Computed values

## amorphous In-Ga-Zn-O (In:Ga:Zn = 5:1:3), O atom (bonded to 2 In, 1 Ga and 1 Zn at 1.95 to 2.34 Å), defect-free, melt-quenched sample 4
LAK on r2SCAN geometries results
remark: such values missed their lab check; a learned potential made the glass
¹⁷O QCC (C_Q): -1.93 MHz

## regular As-As bond with added H near the interface of Al2O3 on As-terminated In0.5Ga0.5As(001), in the In0.5Ga0.5As, 1.2 Å away from interface 1 with Al2O3, top (001) face, arsenic termination
DFT-r2SCAN results
remark: one site in one model; this method missed its lab check
As-H bond distance, charge state +1: 1.511 Å
arsenic–hydrogen harmonic stretching wavenumber, charge state +1: 2156 cm-1
anharmonic As-H stretch LVM frequency, charge state +1: 2061 cm-1
harmonic As–deuterium stretch wavenumber, q = +1: 1535 cm-1
anharmonic As-D stretch wavenumber at charge state +1: 1487 cm-1

## gas-phase reaction AlH2(OMe) → AlH(OMe) + H
a collision-limit estimate on r2SCAN-D4//PBE0-D3(BJ) results
remark: not checked against measurements
log10 of an upper bound on the high-pressure rate constant in s⁻¹ at 200 °C: -20.4
log10 of an upper bound on the high-pressure rate constant in s⁻¹ at 300 °C: -13.9
log10 of an upper bound on the high-pressure rate constant in s⁻¹ at 400 °C: -9.4

## amorphous SiO2 with 4.1 OH per nm², reaction O-H* + AlMe2(OiPr) → O-AlMe(OiPr)* + CH4 (AlMe2(OiPr) = isopropoxodimethylaluminium) at a full inhibitor layer of (dimethylamino)trimethylsilane (bound by SiMe3(NMe2) + H* → SiC3H9* + C2H7N; 2.8 per nm²), less one molecule per cell,, 1.45 nm² cell
r2SCAN+rVV10 results
remark: not checked against measurements; one patch of a glass that a learned potential made; the separated products may be too high; the slab has a lower form
E(separated products) − E(separated reactants): -2.03 eV

## gaseous MgCp⁺, singlet, cation of: (cyclopentadienyl)magnesium
ωB97X-D3(BJ) results
centre-to-ligand Mg–C distance: 2.211 Å

## the reaction CF3C(O)CC(O)CF2O* → CF2C(O)CC(CF3)O* + O* on Cu(111)
harmonic transition-state theory on RPBE//rev-vdW-DF2 results
log10(kf/s⁻¹) at 200 °C: -1.7
log10(kf/s⁻¹) at 300 °C: 0.9
log10(kf/s⁻¹) at 400 °C: 2.7
log10 of the reverse rate coefficient in s⁻¹ per surface site at 300 °C, for unit coverages of the reacting species: 11.0

## gaseous ZnEt2(NHMe2)⁻, doublet, in loosely held pieces, anion of: (dimethylamine)diethylzinc
ωB97X-D3(BJ) results
remark: the ion is at best metastable
Hirshfeld charge of the zinc atom: 0.00 e
Hirshfeld ρs(Zn): 0.64

## clean Si(001)-2×1, band of the C-Si stretch of SiH bonded to C and two Cl (mixed with the skeletal bend at C bonded to four Si; one mode per cell) at the reacting site after the step SiH2Cl2(g) → SiHCl2* + H* (at the two atoms of one dimer (bare Si and bare C)), 2.4 nm² cell
DFT-PBEsol results
remark: not checked against measurements; the product may have lower forms
IR intensity per cell from the dynamic dipole normal to the surface: 26 km/mol